Simulation summary

BP (F-43m) with O on 3.12% of the P sites (1.3×10²¹ cm⁻³), periodic array of neutral dopants, at the undoped r2SCAN lattice, site symmetry 3m, no spin-orbit coupling by LAK on r²SCAN geometries (remark: not checked against measurements) → computed EC − EV of the undoped host 1.768 eV
bulk InAs (F-43m) in which 1.56% of the indium sites are occupied by calcium (impurity density 2.8×10²⁰ cm⁻³), periodic array of neutral dopants, at the undoped r2SCAN+rVV10 lattice, no spin-orbit coupling by LAK on r²SCAN geometries (remark: not checked against measurements) → computed EC − EV of the undoped host 0.589 eV
Nb_Zn-doped MgZnO2 (Pmc21) at 6.25% site fraction, 1.3×10²¹ Nb/cm³, ordered alloy, periodic array of neutral dopants, at the undoped r2SCAN lattice, no spin-orbit coupling by HSE06 on r²SCAN geometries (remark: not checked against measurements) → computed EC − EV of the undoped host 3.844 eV
InAs (F-43m) with a substitutional antimony concentration of 1.1×10²¹ cm⁻³ (6.25% of the arsenic sublattice), periodic array of neutral dopants, at the undoped r2SCAN+rVV10 lattice, no spin-orbit coupling by DFT-r2SCAN (remark: not checked against measurements) → computed EC − EV of the undoped host 0.128 eV, computed energy gap between the highest occupied and lowest unoccupied bands of the doped cell on the k-point mesh 0.159 eV
cubic BN (F-43m) doped with Ge on 1.56% of the N sites (1.3×10²¹ cm⁻³), periodic array of neutral dopants, at the undoped r2SCAN lattice, site symmetry 3m, no spin-orbit coupling by HSE06 on r²SCAN geometries (remark: not checked against measurements) → computed EC − EV of the undoped host 5.786 eV
2H-phase MoTe2 (P63/mmc) with 2.08% Si-for-Te substitution (dopant concentration 5.4×10²⁰ cm⁻³), bulk layered crystal, periodic array of neutral dopants, at the undoped r2SCAN+rVV10 lattice, no spin-orbit coupling by HSE06 on r²SCAN+rVV10 geometries (remark: not checked against measurements) → computed EC − EV of the undoped host 1.180 eV, computed doping-induced change in the separation of the host-like conduction and valence band edges 0.024 eV, computed energy gap between the highest occupied and lowest unoccupied bands of the doped cell on the k-point mesh 1.194 eV
bulk SiGe (F-43m) in which 1.56% of the silicon sites are occupied by oxygen (impurity density 3.7×10²⁰ cm⁻³), ordered alloy, periodic array of neutral dopants, at the undoped r2SCAN lattice, site symmetry 3m, no spin-orbit coupling by LAK on r²SCAN geometries (remark: not checked against measurements) → computed EC − EV of the undoped host 1.111 eV
α-Ga2O3 (R-3c) with a 6.25% Nb fraction on the Ga sublattice (2.6×10²¹ cm⁻³), periodic array of neutral dopants, at the undoped r2SCAN lattice, no spin-orbit coupling by HSE06 on r²SCAN geometries (remark: not checked against measurements) → computed EC − EV of the undoped host 4.616 eV